Relaxed structures from a DFT study of Ga on Si's site near the interface of pseudomorphic Si0.75Ge0.25 on Si(001)

They can include metastable forms and reference structures, such as a clean host or a free molecule. Learned potentials proposed many of the starting structures, and made any amorphous part.

A periodic cell (GaGe30Si209, charge -1), relaxed in HSE06:
240
Lattice="12.174 0 0 0 12.174 0 0 0 32.9198" pbc="T T T"
Si 7.914 0.599 0.684
Si 11.564 1.855 0.689
Si 3.038 3.032 0.708
Si 6.679 4.288 0.686
Ge 10.343 5.475 0.712
Si 1.83 6.684 0.706
Si 5.469 7.927 0.704
Ge 9.12 9.135 0.712
Ge 0.63 10.308 0.688
Si 4.27 11.565 0.712
Ge 0.013 0.026 2.086
Si 3.661 1.215 2.077
Ge 7.31 2.444 2.081
Si 10.971 3.633 2.103
Si 2.407 4.85 2.059
Si 6.106 6.11 2.052
Si 9.751 7.309 2.119
Si 1.232 8.478 2.107
Si 4.855 9.739 2.085
Si 8.469 10.98 2.086
Ge 4.249 5.497 3.438
Si 7.91 6.711 3.435
Si 1.867 0.61 3.465
Si 5.469 1.797 3.461
Si 9.165 3.032 3.474
Si 0.604 4.276 3.459
Si 11.582 7.892 3.474
Si 3.04 9.136 3.466
Si 6.667 10.355 3.458
Ge 10.305 11.569 3.496
Si 6.088 0.004 4.838
Si 3.61 7.32 4.842
Si 7.291 8.518 4.786
Si 10.973 9.706 4.825
Si 2.468 10.975 4.823
Si 9.72 1.248 4.892
Ge 1.213 2.434 4.869
Ge 4.87 3.626 4.88
Ge 8.533 4.88 4.854
Si 0.006 6.077 4.856
Si 7.887 0.648 6.22
Si 1.822 6.681 6.227
Ge 5.479 7.885 6.208
Ge 9.131 9.081 6.198
Ge 0.62 10.364 6.22
Si 4.261 11.618 6.201
Si 11.536 1.824 6.269
Si 3.03 3.05 6.29
Si 6.708 4.254 6.268
Si 10.385 5.465 6.252
Si 12.172 0.024 7.64
Si 3.658 1.225 7.623
Si 7.303 2.44 7.624
Si 10.964 3.649 7.635
Si 2.429 4.878 7.629
Si 6.078 6.052 7.63
Si 9.715 7.249 7.614
Si 1.209 8.497 7.586
Ge 4.879 9.789 7.604
Ge 8.542 10.984 7.609
Si 1.83 0.623 8.984
Si 5.475 1.86 8.988
Si 9.134 3.028 8.99
Si 0.613 4.266 9.004
Si 4.261 5.444 8.996
Si 7.904 6.648 8.976
Ge 11.545 7.918 8.997
Ge 3.007 9.137 9.011
Si 6.716 10.366 8.997
Si 10.377 11.577 9.027
Si 8.49 4.835 10.346
Ge 6.114 0.03 10.383
Si 9.729 1.213 10.371
Si 1.252 2.442 10.35
Si 4.864 3.647 10.393
Si 0.019 6.083 10.378
Ge 3.662 7.263 10.425
Ge 7.317 8.515 10.369
Si 10.955 9.764 10.416
Si 2.378 10.987 10.378
Ge 11.588 1.799 11.749
Si 6.699 4.266 11.747
Ge 10.318 5.509 11.736
Si 7.949 0.632 11.796
Si 3.025 3.057 11.754
Si 1.795 6.66 11.79
Si 5.522 7.866 11.795
Si 9.14 9.16 11.781
Si 0.612 10.339 11.776
Ge 4.219 11.577 11.777
Si 7.301 2.455 13.13
Si 2.426 4.857 13.132
Si 6.119 6.063 13.145
Si 9.713 7.343 13.15
Si 1.259 8.523 13.128
Si 3.607 1.251 13.152
Ge 10.935 3.656 13.188
Ge 4.881 9.7 13.19
Si 8.528 10.97 13.157
Si 0.011 12.134 13.167
Si 1.822 0.589 14.524
Ge 5.47 1.821 14.549
Si 9.07 3.07 14.541
Si 0.638 4.262 14.505
Ga 4.261 5.479 14.528
Si 7.916 6.698 14.513
Ge 11.571 7.952 14.511
Si 10.353 11.555 14.521
Si 3.021 9.115 14.576
Si 6.737 10.342 14.557
Ge 9.714 1.222 15.913
Ge 1.233 2.437 15.921
Si 4.877 3.664 15.944
Si 8.502 4.888 15.912
Ge 0.029 6.073 15.931
Si 3.651 7.315 15.928
Si 7.311 8.505 15.905
Si 10.946 9.772 15.928
Si 2.426 10.959 15.899
Si 6.087 12.135 15.922
Si 7.876 0.591 17.309
Si 11.559 1.833 17.313
Si 3.09 3.041 17.312
Si 6.695 4.255 17.289
Si 10.325 5.465 17.288
Si 1.867 6.721 17.318
Si 5.471 7.929 17.274
Si 9.125 9.126 17.276
Si 0.607 10.361 17.28
Si 4.251 11.553 17.276
Si 6.085 6.095 18.634
Si 9.738 7.303 18.643
Si 4.874 9.741 18.65
Si 12.172 0 18.656
Si 3.654 1.204 18.656
Si 7.309 2.439 18.657
Si 10.948 3.656 18.662
Si 2.447 4.871 18.655
Si 1.21 8.534 18.655
Si 8.514 10.944 18.654
Si 1.827 0.603 20.015
Si 5.48 1.824 20.012
Si 9.13 3.035 20.022
Si 0.613 4.266 20.006
Si 4.269 5.482 20.011
Si 7.907 6.699 20.002
Si 11.559 7.917 20.01
Si 3.043 9.136 20.009
Si 6.69 10.35 20.019
Si 10.343 11.559 20.01
Si 6.091 0.004 21.377
Si 9.741 1.211 21.377
Si 1.217 2.436 21.367
Si 4.871 3.654 21.37
Si 8.518 4.872 21.366
Si 0 6.09 21.367
Si 3.651 7.307 21.368
Si 7.301 8.52 21.372
Si 10.95 9.737 21.374
Si 2.435 10.954 21.377
Si 7.915 0.608 22.737
Si 11.569 1.824 22.731
Si 3.043 3.046 22.727
Si 6.696 4.261 22.73
Si 10.346 5.479 22.726
Si 1.825 6.698 22.728
Si 5.475 7.913 22.731
Si 9.125 9.13 22.734
Si 0.605 10.345 22.732
Si 4.261 11.568 22.732
Si 0 -0.001 24.092
Si 3.651 1.221 24.089
Si 7.306 2.436 24.092
Si 10.955 3.652 24.088
Si 2.433 4.871 24.087
Si 6.085 6.087 24.089
Si 9.738 7.302 24.09
Si 1.215 8.521 24.091
Si 4.869 9.74 24.09
Si 8.521 10.956 24.096
Si 1.826 0.611 25.45
Si 5.478 1.826 25.448
Si 0.607 4.263 25.448
Si 4.259 5.478 25.447
Si 7.913 6.693 25.449
Si 3.042 9.133 25.448
Si 9.131 3.043 25.451
Si 11.563 7.912 25.451
Si 6.693 10.347 25.453
Si 10.348 11.566 25.453
Si 6.083 0 26.809
Si 9.739 1.219 26.814
Si 1.217 2.438 26.81
Si 4.869 3.652 26.807
Si 8.519 4.867 26.811
Si 12.172 6.087 26.811
Si 3.651 7.305 26.804
Si 7.306 8.52 26.809
Si 10.957 9.739 26.811
Si 2.435 10.959 26.808
Si 7.909 0.609 28.169
Si 11.567 1.83 28.172
Si 3.045 3.046 28.168
Si 6.691 4.257 28.169
Si 10.344 5.474 28.17
Si 1.827 6.699 28.166
Si 5.478 7.909 28.163
Si 9.13 9.132 28.17
Si 0.611 10.349 28.167
Si 4.258 11.567 28.171
Si 0.005 0.002 29.527
Si 3.651 1.222 29.532
Si 7.298 2.431 29.532
Si 10.956 3.654 29.538
Si 2.437 4.874 29.526
Si 6.078 6.084 29.526
Si 9.733 7.301 29.525
Si 1.222 8.525 29.527
Si 4.872 9.735 29.52
Si 8.521 10.96 29.53
Si 1.828 0.61 30.892
Si 5.473 1.827 30.9
Si 9.123 3.039 30.89
Si 0.616 4.265 30.889
Si 4.256 5.48 30.896
Si 7.902 6.696 30.881
Si 11.564 7.908 30.875
Si 3.054 9.125 30.886
Si 6.691 10.349 30.886
Si 10.351 11.574 30.883
Si 8.493 4.866 32.235
Si 0.02 6.099 32.243
Si 7.274 8.515 32.239
Si 10.953 9.735 32.217
Si 2.475 10.961 32.237
Si 9.743 1.218 32.257
Si 1.22 2.438 32.252
Si 4.856 3.654 32.261
Si 3.65 7.304 32.264
Si 6.086 12.17 32.255

A periodic cell (GaGe30Si209, net moment 1 μB), relaxed in HSE06:
240
Lattice="12.174 0 0 0 12.174 0 0 0 32.9198" pbc="T T T"
Si 7.914 0.602 0.683
Si 11.564 1.858 0.688
Si 3.038 3.034 0.708
Si 6.678 4.291 0.686
Ge 10.343 5.478 0.711
Si 1.83 6.686 0.705
Si 5.468 7.929 0.703
Ge 9.12 9.138 0.71
Ge 0.63 10.31 0.687
Si 4.27 11.568 0.711
Ge 0.013 0.029 2.083
Si 3.66 1.219 2.075
Ge 7.309 2.447 2.079
Si 10.97 3.637 2.102
Si 2.405 4.853 2.057
Si 6.105 6.114 2.051
Si 9.75 7.313 2.117
Si 1.23 8.481 2.105
Si 4.854 9.742 2.083
Si 8.469 10.983 2.084
Ge 4.248 5.501 3.436
Si 7.91 6.715 3.433
Si 1.867 0.614 3.462
Si 5.47 1.8 3.458
Si 9.165 3.035 3.472
Si 0.604 4.28 3.457
Si 11.581 7.896 3.472
Si 3.039 9.14 3.463
Si 6.666 10.359 3.456
Ge 10.305 11.573 3.493
Si 6.088 0.008 4.837
Ge 8.532 4.884 4.85
Si 3.607 7.325 4.839
Si 7.289 8.524 4.783
Si 10.972 9.712 4.823
Si 2.467 10.98 4.821
Si 9.721 1.252 4.889
Ge 1.213 2.438 4.865
Ge 4.869 3.63 4.876
Si 0.005 6.082 4.853
Si 7.888 0.652 6.217
Si 10.384 5.468 6.247
Si 1.821 6.686 6.224
Ge 5.478 7.888 6.203
Ge 9.13 9.086 6.194
Ge 0.62 10.37 6.218
Si 4.261 11.623 6.198
Si 11.538 1.828 6.264
Si 3.031 3.054 6.285
Si 6.709 4.258 6.263
Si 12.172 0.031 7.639
Si 3.658 1.231 7.621
Si 7.304 2.446 7.621
Si 10.964 3.653 7.63
Si 2.428 4.883 7.624
Si 6.076 6.057 7.625
Si 9.713 7.254 7.608
Si 1.207 8.503 7.582
Ge 4.879 9.794 7.6
Ge 8.543 10.99 7.607
Si 1.834 0.628 8.982
Si 5.478 1.864 8.982
Si 9.137 3.031 8.985
Si 0.614 4.269 8.998
Si 4.261 5.447 8.989
Si 7.904 6.652 8.97
Ge 11.542 7.923 8.991
Ge 3.006 9.142 9.005
Si 6.715 10.368 8.991
Si 10.379 11.58 9.024
Si 8.492 4.841 10.339
Ge 6.115 0.035 10.382
Si 9.73 1.219 10.37
Si 1.253 2.451 10.351
Si 4.866 3.653 10.39
Si 0.014 6.087 10.369
Ge 3.659 7.268 10.42
Ge 7.315 8.519 10.366
Si 10.952 9.768 10.414
Si 2.377 10.993 10.379
Ge 11.593 1.801 11.746
Si 6.705 4.268 11.74
Ge 10.319 5.51 11.732
Si 7.953 0.633 11.792
Si 3.034 3.06 11.753
Si 1.791 6.664 11.78
Si 5.519 7.868 11.788
Si 9.138 9.161 11.778
Si 0.609 10.342 11.771
Ge 4.222 11.579 11.772
Si 7.305 2.46 13.13
Si 2.419 4.867 13.131
Si 6.12 6.065 13.142
Si 9.709 7.344 13.149
Si 1.251 8.525 13.127
Si 3.608 1.255 13.157
Ge 10.936 3.659 13.185
Ge 4.88 9.703 13.191
Si 8.529 10.972 13.158
Si 0.01 12.137 13.169
Si 1.825 0.583 14.522
Ge 5.474 1.825 14.544
Si 9.075 3.069 14.543
Si 0.642 4.258 14.508
Ga 4.269 5.472 14.524
Si 7.917 6.697 14.515
Ge 11.569 7.947 14.511
Si 10.354 11.553 14.52
Si 3.021 9.106 14.569
Si 6.737 10.344 14.555
Ge 9.716 1.22 15.917
Ge 1.236 2.434 15.926
Si 8.502 4.888 15.915
Ge 0.021 6.071 15.935
Si 3.639 7.313 15.938
Si 7.309 8.506 15.906
Si 10.942 9.77 15.93
Si 2.427 10.953 15.905
Si 6.088 12.139 15.927
Si 4.88 3.668 15.958
Si 7.879 0.588 17.311
Si 11.562 1.828 17.316
Si 3.091 3.037 17.318
Si 6.703 4.25 17.298
Si 10.324 5.46 17.295
Si 1.862 6.711 17.325
Si 5.475 7.918 17.273
Si 9.125 9.122 17.279
Si 0.607 10.354 17.28
Si 4.252 11.548 17.277
Si 6.084 6.09 18.641
Si 9.734 7.3 18.648
Si 3.656 1.199 18.661
Si 7.312 2.433 18.665
Si 10.948 3.652 18.667
Si 2.445 4.865 18.664
Si 1.205 8.531 18.66
Si 4.871 9.734 18.65
Si 8.514 10.94 18.657
Si 12.173 12.17 18.659
Si 1.828 0.598 20.018
Si 5.482 1.819 20.017
Si 9.133 3.03 20.028
Si 0.612 4.26 20.013
Si 4.27 5.476 20.017
Si 7.908 6.694 20.008
Si 11.558 7.911 20.014
Si 3.043 9.128 20.01
Si 6.691 10.342 20.019
Si 10.344 11.555 20.012
Si 9.743 1.206 21.381
Si 1.218 2.431 21.371
Si 4.872 3.648 21.374
Si 8.519 4.868 21.371
Si 12.172 6.085 21.372
Si 3.65 7.302 21.372
Si 7.299 8.516 21.375
Si 10.949 9.733 21.377
Si 2.434 10.95 21.379
Si 6.091 12.171 21.379
Si 7.916 0.602 22.738
Si 11.569 1.819 22.734
Si 3.044 3.041 22.73
Si 6.697 4.256 22.734
Si 10.347 5.475 22.73
Si 1.825 6.693 22.732
Si 5.475 7.909 22.734
Si 9.125 9.126 22.737
Si 0.606 10.341 22.733
Si 4.262 11.562 22.734
Si 3.651 1.216 24.091
Si 7.306 2.431 24.093
Si 10.956 3.648 24.09
Si 2.433 4.867 24.09
Si 6.085 6.083 24.092
Si 9.737 7.299 24.092
Si 1.214 8.517 24.094
Si 4.869 9.736 24.092
Si 8.52 10.952 24.099
Si 0.001 12.169 24.094
Si 5.478 1.823 25.449
Si 4.259 5.475 25.449
Si 3.042 9.13 25.45
Si 1.827 0.608 25.452
Si 9.132 3.039 25.452
Si 0.608 4.26 25.45
Si 7.913 6.69 25.451
Si 11.563 7.909 25.453
Si 6.693 10.344 25.454
Si 10.349 11.563 25.455
Si 9.739 1.216 26.815
Si 1.217 2.436 26.811
Si 4.868 3.649 26.807
Si 8.519 4.864 26.811
Si 12.171 6.084 26.812
Si 3.65 7.303 26.806
Si 7.305 8.517 26.81
Si 10.957 9.737 26.812
Si 2.435 10.957 26.809
Si 6.083 12.172 26.811
Si 7.909 0.607 28.17
Si 11.567 1.829 28.173
Si 3.045 3.045 28.169
Si 6.691 4.256 28.17
Si 10.344 5.473 28.17
Si 1.827 6.697 28.167
Si 5.478 7.908 28.164
Si 9.13 9.131 28.171
Si 0.611 10.349 28.168
Si 4.258 11.566 28.172
Si 0.005 0.002 29.527
Si 3.651 1.221 29.532
Si 7.298 2.431 29.532
Si 10.955 3.653 29.538
Si 2.436 4.873 29.526
Si 6.077 6.083 29.526
Si 9.733 7.3 29.525
Si 1.221 8.525 29.527
Si 4.872 9.734 29.521
Si 8.52 10.959 29.531
Si 1.828 0.611 30.892
Si 5.473 1.828 30.9
Si 9.123 3.04 30.89
Si 0.616 4.266 30.889
Si 4.255 5.481 30.896
Si 7.901 6.697 30.881
Si 11.564 7.909 30.875
Si 3.054 9.126 30.886
Si 6.691 10.35 30.886
Si 10.351 11.575 30.883
Si 8.493 4.868 32.234
Si 0.019 6.1 32.242
Si 7.273 8.516 32.238
Si 10.952 9.737 32.216
Si 2.474 10.962 32.236
Si 9.742 1.22 32.256
Si 1.22 2.44 32.251
Si 4.855 3.655 32.261
Si 3.649 7.306 32.264
Si 6.086 12.172 32.255

A periodic cell (GaGe60Si419, charge -1), relaxed in HSE06:
480
Lattice="12.174 12.174 0 -12.174 12.174 0 0 0 32.9198" pbc="T T T"
Si -0.61 1.855 0.69
Ge -1.83 5.476 0.712
Si 1.83 6.684 0.707
Si -6.706 7.927 0.704
Si 5.469 7.926 0.705
Ge -3.054 9.136 0.712
Ge 9.12 9.135 0.712
Ge 0.63 10.307 0.689
Si -7.905 11.566 0.713
Si 4.27 11.565 0.713
Si -4.26 12.774 0.685
Si 7.914 12.773 0.684
Si -0.611 14.029 0.69
Si -9.137 15.206 0.709
Si 3.037 15.205 0.708
Si -5.495 16.462 0.687
Si 6.679 16.462 0.686
Ge -1.831 17.648 0.712
Si 1.83 18.857 0.706
Ge 0.63 22.482 0.688
Ge 0.013 0.026 2.086
Si -1.204 3.634 2.104
Si 2.406 4.85 2.059
Si -6.068 6.11 2.051
Si 6.106 6.11 2.053
Si -2.422 7.31 2.119
Si 1.231 8.478 2.108
Si -7.319 9.739 2.084
Si 4.856 9.739 2.086
Si -3.704 10.98 2.086
Si 8.469 10.98 2.086
Ge 0.013 12.2 2.086
Si -8.515 13.39 2.079
Si 3.66 13.389 2.077
Ge -4.864 14.618 2.082
Ge 7.31 14.618 2.08
Si -1.205 15.806 2.105
Si 2.406 17.023 2.058
Si -2.423 19.483 2.119
Si 1.231 20.652 2.106
Ge 4.248 5.497 3.439
Si -4.264 6.711 3.435
Ge 4.248 17.671 3.437
Si -4.263 18.885 3.436
Si -3.01 3.031 3.474
Si 0.603 4.276 3.46
Si -0.592 7.893 3.477
Si -9.134 9.137 3.465
Si 3.04 9.136 3.466
Si -5.507 10.355 3.458
Si 6.669 10.353 3.461
Ge -1.869 11.569 3.498
Ge 10.305 11.569 3.497
Si -10.309 12.785 3.467
Si 1.867 12.784 3.465
Si -6.705 13.971 3.462
Si 5.469 13.97 3.46
Si -3.01 15.204 3.478
Si 0.604 16.449 3.459
Si -0.592 20.066 3.474
Si 3.61 7.32 4.842
Si -4.882 8.518 4.785
Si 7.294 8.516 4.789
Si -1.2 9.709 4.829
Si -9.706 10.975 4.823
Si 2.467 10.975 4.823
Si -6.086 12.177 4.839
Si 6.087 12.177 4.839
Si 3.61 19.494 4.84
Si -1.201 21.88 4.824
Ge 1.21 2.436 4.872
Ge -3.641 4.88 4.853
Si 0.005 6.078 4.858
Si -2.454 13.419 4.896
Si 9.72 13.422 4.892
Ge 1.212 14.607 4.868
Ge -7.305 15.8 4.88
Ge 4.869 15.799 4.878
Ge -3.641 17.053 4.855
Si 0.006 18.251 4.856
Si 1.822 6.681 6.228
Ge -6.695 7.885 6.206
Ge 5.479 7.883 6.208
Ge -3.044 9.081 6.199
Ge 0.621 10.368 6.225
Si -7.912 11.619 6.201
Si 4.261 11.617 6.202
Si -4.289 12.817 6.225
Si 7.887 12.82 6.22
Si 1.822 18.856 6.226
Ge -3.039 21.253 6.202
Ge 0.619 22.539 6.22
Si -0.642 1.826 6.273
Si 3.03 3.051 6.29
Si -1.791 5.464 6.253
Si -0.637 13.998 6.271
Si 3.03 15.223 6.288
Si -5.466 16.428 6.268
Si 6.708 16.426 6.266
Si -1.788 17.638 6.253
Si -0.003 0.024 7.639
Si -1.216 3.651 7.642
Si 2.429 4.879 7.629
Si -2.458 7.249 7.614
Si 1.209 8.498 7.585
Ge -7.292 9.789 7.601
Ge 4.879 9.787 7.603
Ge -3.634 10.977 7.616
Ge 8.542 10.982 7.608
Si 0 12.203 7.647
Si -8.516 13.4 7.623
Si 3.656 13.398 7.623
Si -4.871 14.614 7.624
Si 7.303 14.614 7.623
Si -1.21 15.822 7.636
Si 2.429 17.052 7.625
Si -6.095 18.225 7.631
Si 6.079 18.226 7.626
Si -2.452 19.42 7.62
Si 1.208 20.671 7.584
Si 0.612 4.266 9.004
Si 4.261 5.444 8.997
Si -4.272 6.646 8.976
Ge -0.629 7.918 8.996
Ge 3.007 9.136 9.01
Si -5.463 10.358 9.007
Si 6.716 10.363 8.995
Si -1.797 11.576 9.03
Si 10.377 11.576 9.026
Si -10.345 12.799 8.982
Si 1.834 12.803 8.994
Si -6.699 14.035 8.987
Si 5.476 14.028 8.984
Si -3.04 15.202 8.99
Si 9.125 15.203 9
Si 0.615 16.441 9.004
Si 4.261 17.617 8.99
Si -4.269 18.822 8.977
Ge -0.62 20.09 9.006
Ge 3.005 21.319 9.004
Si 1.254 2.443 10.35
Si -3.683 17.008 10.345
Si -3.69 4.842 10.357
Si 0.019 6.084 10.377
Ge 3.66 7.263 10.426
Ge -4.857 8.503 10.38
Ge 7.315 8.514 10.369
Si -1.219 9.762 10.415
Si -9.796 10.99 10.376
Si 2.375 10.985 10.378
Ge -6.056 12.206 10.383
Ge 6.114 12.2 10.381
Si -2.444 13.388 10.37
Si 9.731 13.385 10.371
Si 1.253 14.627 10.361
Si -7.308 15.821 10.394
Si 4.864 15.819 10.384
Si 0.027 18.249 10.389
Ge 3.661 19.441 10.411
Si -1.22 21.939 10.416
Ge -0.583 1.798 11.747
Ge -1.854 5.505 11.737
Ge -0.585 13.971 11.75
Si -5.473 16.442 11.748
Ge -1.858 17.686 11.736
Si 3.026 3.058 11.754
Si 1.793 6.659 11.791
Si -6.673 7.872 11.8
Si 5.52 7.866 11.795
Si -3.035 9.161 11.784
Si 9.137 9.161 11.781
Si 0.609 10.336 11.777
Ge -7.955 11.587 11.771
Ge 4.22 11.569 11.772
Si -4.222 12.809 11.797
Si 7.95 12.8 11.791
Si 3.043 15.229 11.762
Si 6.685 16.429 11.755
Si 1.81 18.848 11.797
Si 0.61 22.519 11.772
Si 2.427 4.856 13.132
Si -2.475 7.336 13.145
Si 1.248 8.518 13.129
Si 3.603 13.413 13.15
Si -4.861 14.634 13.131
Si 7.311 14.623 13.129
Si -6.056 18.238 13.145
Si -2.465 19.519 13.149
Si 1.25 20.704 13.126
Ge -1.234 3.653 13.187
Ge -7.289 9.715 13.187
Ge 4.875 9.697 13.191
Si -3.643 10.972 13.156
Si 8.527 10.97 13.158
Si 0.009 12.132 13.166
Si -8.561 13.428 13.153
Ge -1.223 15.836 13.181
Si 2.447 17.039 13.153
Si 6.096 18.233 13.162
Si 0.012 24.309 13.167
Si 0.643 4.254 14.506
Ga 4.262 5.479 14.528
Si -4.265 6.695 14.53
Ge -0.615 7.943 14.515
Si -1.821 11.556 14.523
Si 10.353 11.556 14.519
Si -10.344 12.751 14.521
Si 1.819 12.758 14.524
Ge -6.696 13.999 14.548
Ge 5.468 14 14.53
Si 9.077 15.24 14.541
Si -3.09 15.252 14.543
Si 0.644 16.439 14.526
Si 4.263 17.651 14.53
Si -4.262 18.879 14.514
Ge -0.608 20.129 14.511
Si 3.013 9.111 14.576
Si -5.434 10.348 14.558
Si 6.729 10.353 14.555
Si 3.025 21.282 14.557
Ge 1.239 2.426 15.92
Si -3.661 4.885 15.912
Ge 0.033 6.067 15.93
Si 3.651 7.314 15.928
Si -4.856 8.514 15.906
Si 7.306 8.515 15.905
Si -1.227 9.77 15.927
Si -9.741 10.945 15.904
Si 2.425 10.955 15.9
Si -6.085 12.139 15.922
Si 6.082 12.148 15.926
Ge -2.461 13.397 15.912
Ge 9.717 13.394 15.915
Ge 1.225 14.601 15.922
Si -7.296 15.84 15.943
Si 4.871 15.855 15.925
Si -3.674 17.068 15.91
Ge 0.016 18.253 15.933
Si 3.659 19.468 15.909
Si -1.23 21.948 15.928
Si -0.611 1.831 17.313
Si -1.842 5.465 17.292
Si 1.868 6.72 17.318
Si -6.689 7.917 17.268
Si 5.47 7.932 17.273
Si -3.043 9.128 17.282
Si 9.123 9.128 17.276
Si 0.607 10.359 17.281
Si -7.92 11.554 17.275
Si 4.248 11.554 17.275
Si -4.297 12.768 17.31
Si 7.877 12.767 17.307
Si -0.621 14.005 17.319
Si -9.082 15.213 17.312
Si 3.075 15.229 17.304
Si -5.479 16.431 17.289
Si 6.697 16.448 17.281
Si -1.857 17.64 17.293
Si 1.864 18.877 17.31
Si 0.607 22.534 17.278
Si -6.087 6.096 18.644
Si 6.085 6.097 18.633
Si -2.433 7.303 18.645
Si -7.307 9.734 18.64
Si 4.875 9.743 18.65
Si 3.662 13.386 18.644
Si 7.297 14.615 18.645
Si -2.439 19.48 18.643
Si 1.221 20.707 18.645
Si 0 0 18.656
Si -1.224 3.654 18.661
Si 2.447 4.869 18.654
Si 1.21 8.533 18.655
Si -3.659 10.946 18.653
Si 8.512 10.945 18.654
Si -0.003 12.173 18.656
Si -8.52 13.377 18.656
Si -4.866 14.615 18.657
Si -1.229 15.83 18.664
Si 2.445 17.044 18.664
Si 0.614 4.266 20.007
Si 4.269 5.483 20.01
Si -4.261 6.701 20.007
Si -0.612 7.918 20.012
Si -9.13 9.134 20.01
Si 3.043 9.137 20.008
Si -5.485 10.342 20.011
Si 6.69 10.351 20.019
Si -1.831 11.56 20.012
Si 10.343 11.56 20.008
Si -10.346 12.777 20.016
Si 1.829 12.786 20.006
Si -6.694 13.998 20.012
Si 5.479 14.001 20.013
Si -3.046 15.209 20.024
Si 9.123 15.214 20.013
Si 0.607 16.439 20.011
Si 4.269 17.657 20.017
Si -4.268 18.874 20.003
Si -0.608 20.087 20
Si 1.217 2.437 21.367
Si -3.655 4.871 21.367
Si 0.001 6.089 21.368
Si 3.652 7.308 21.367
Si -4.873 8.521 21.373
Si 7.301 8.521 21.372
Si -1.224 9.738 21.375
Si -9.739 10.955 21.376
Si 2.438 10.961 21.37
Si -6.086 12.173 21.37
Si 6.091 12.179 21.376
Si -2.433 13.385 21.377
Si 9.736 13.387 21.369
Si 1.217 14.61 21.368
Si -7.303 15.828 21.369
Si 4.872 15.827 21.373
Si -3.657 17.047 21.367
Si 0 18.265 21.369
Si 3.651 19.482 21.371
Si -1.219 21.909 21.367
Si -0.609 1.826 22.726
Si 3.043 3.047 22.727
Si -1.826 5.479 22.726
Si 1.826 6.699 22.728
Si -6.698 7.914 22.733
Si 5.475 7.914 22.731
Si -3.048 9.131 22.735
Si 9.129 9.129 22.73
Si 0.608 10.35 22.728
Si -7.912 11.567 22.731
Si 4.261 11.57 22.731
Si -4.261 12.778 22.734
Si 7.915 12.783 22.735
Si -0.606 13.998 22.732
Si 3.042 15.221 22.729
Si -5.479 16.434 22.73
Si 6.697 16.435 22.732
Si -1.829 17.653 22.726
Si 1.824 18.872 22.73
Si 0.606 22.519 22.73
Si -0.002 0.001 24.088
Si -1.219 3.653 24.087
Si 2.433 4.872 24.087
Si -6.088 6.087 24.091
Si 6.085 6.087 24.089
Si -2.436 7.302 24.089
Si 1.216 8.524 24.088
Si -7.305 9.741 24.091
Si 4.87 9.741 24.089
Si -3.654 10.956 24.096
Si 8.523 10.955 24.092
Si 0.001 12.174 24.092
Si -8.523 13.395 24.087
Si 3.651 13.395 24.09
Si -4.87 14.607 24.089
Si 7.307 14.609 24.092
Si -1.218 15.827 24.087
Si 2.432 17.046 24.089
Si -2.436 19.477 24.089
Si 1.214 20.696 24.092
Si 0.607 4.263 25.448
Si 4.259 5.478 25.447
Si -0.61 7.914 25.449
Si -9.132 9.133 25.448
Si 3.043 9.134 25.447
Si 6.695 10.347 25.45
Si -10.35 12.786 25.447
Si -6.697 14 25.447
Si 5.478 14.001 25.448
Si -3.044 15.215 25.449
Si 0.607 16.437 25.449
Si 4.259 17.652 25.449
Si -4.261 18.867 25.449
Si -3.042 3.043 25.451
Si -4.261 6.694 25.45
Si -5.481 10.347 25.453
Si -1.826 11.566 25.453
Si 10.348 11.566 25.452
Si 1.826 12.786 25.451
Si -0.612 20.086 25.451
Si 1.216 2.438 26.809
Si -3.655 4.867 26.811
Si -0.002 6.088 26.81
Si 3.651 7.306 26.804
Si -4.868 8.52 26.809
Si 7.306 8.52 26.808
Si -1.217 9.739 26.811
Si -9.74 10.961 26.807
Si 2.436 10.96 26.808
Si -6.091 12.175 26.809
Si 6.085 12.174 26.809
Si -2.435 13.393 26.813
Si 9.739 13.393 26.813
Si 1.216 14.612 26.81
Si -7.306 15.826 26.806
Si 4.869 15.826 26.807
Si -3.656 17.04 26.809
Si -0.003 18.261 26.812
Si 3.65 19.48 26.805
Si -1.218 21.914 26.811
Si -0.607 1.83 28.172
Si 3.045 3.046 28.168
Si -1.829 5.475 28.169
Si 1.827 6.699 28.166
Si -6.696 7.91 28.163
Si 5.478 7.91 28.162
Si -3.044 9.132 28.171
Si 9.129 9.132 28.17
Si 0.611 10.35 28.167
Si -7.917 11.568 28.171
Si 4.259 11.567 28.171
Si -4.266 12.783 28.169
Si 7.909 12.783 28.169
Si -0.608 14.004 28.173
Si 3.045 15.22 28.169
Si -5.483 16.431 28.169
Si 6.692 16.432 28.17
Si -1.831 17.648 28.169
Si 1.826 18.873 28.167
Si 0.61 22.524 28.167
Si -1.218 3.654 29.537
Si 2.436 4.874 29.526
Si 6.078 6.084 29.526
Si -2.441 7.301 29.525
Si 1.221 8.525 29.527
Si -7.302 9.735 29.52
Si 4.872 9.735 29.52
Si -3.654 10.96 29.531
Si 8.52 10.96 29.53
Si -12.169 12.176 29.527
Si 0.005 12.176 29.527
Si -8.523 13.396 29.532
Si 3.652 13.395 29.532
Si -4.877 14.606 29.532
Si 7.298 14.605 29.532
Si -1.219 15.827 29.538
Si 2.436 17.047 29.526
Si 6.078 18.258 29.526
Si -2.441 19.475 29.524
Si 1.221 20.699 29.527
Si 0.616 4.265 30.89
Si 4.255 5.48 30.897
Si -4.272 6.697 30.881
Si -0.61 7.908 30.875
Si -9.12 9.126 30.887
Si 3.054 9.125 30.887
Si -5.484 10.35 30.886
Si 6.69 10.349 30.886
Si -1.823 11.574 30.884
Si 10.351 11.574 30.883
Si -10.346 12.784 30.892
Si 1.828 12.783 30.892
Si -6.701 14.002 30.901
Si 5.473 14.001 30.9
Si -3.051 15.213 30.891
Si 9.124 15.213 30.891
Si 0.616 16.439 30.89
Si 4.255 17.654 30.897
Si -4.273 18.87 30.881
Si -0.611 20.082 30.875
Si -3.68 4.867 32.235
Si 0.02 6.099 32.243
Si -4.9 8.515 32.239
Si 7.273 8.515 32.239
Si -1.221 9.735 32.217
Si -9.699 10.961 32.237
Si 2.475 10.96 32.237
Si -3.681 17.04 32.235
Si 0.019 18.272 32.243
Si -1.221 21.909 32.217
Si 1.22 2.438 32.252
Si 3.649 7.304 32.265
Si -6.089 12.171 32.256
Si 6.086 12.17 32.256
Si -2.432 13.392 32.257
Si 9.743 13.392 32.257
Si 1.22 14.612 32.252
Si -7.319 15.828 32.262
Si 4.855 15.828 32.261
Si 3.649 19.478 32.264
